Simulation summary

DFT-r2SCAN predicts that AlB2-type YB2 in P6/mmm has an atomization energy per atom of 6.12 eV atom⁻¹. DFT-r2SCAN predicts that α-LaC$_2$ has an atomization energy per atom of 6.71 eV atom⁻¹. AFQMC gives rock-salt NaCl in Fm-3m (on the r2SCAN structure) an atomization energy per atom of 3.38 eV atom⁻¹. In the lab, it shows a cohesive energy of 153 kcal/mol (six-coordinate structure). DFT-r2SCAN gives LuNiSi$_3$ in No. 65 an atomization energy per atom of 5.27 eV atom⁻¹. r2SCAN+rVV10 predicts that tetragonal ZrAl$_3$ has an atomization energy per atom of 4.83 eV atom⁻¹. DFT-r2SCAN predicts that zinc-blende CuCl has an atomization energy per atom of 3.15 eV atom⁻¹. In experiments on CuCl (F-43m), the cohesive energy is 143 kcal/mol, or 3.1 eV per atom. DFT-r2SCAN gives Pb3Bi2S6 in Cmcm an atomization energy per atom of 3.34 eV atom⁻¹. AFQMC gives monoclinic GeP (based on the r²SCAN-rVV10 crystal structure) an atomization energy per atom of 3.82 eV atom⁻¹.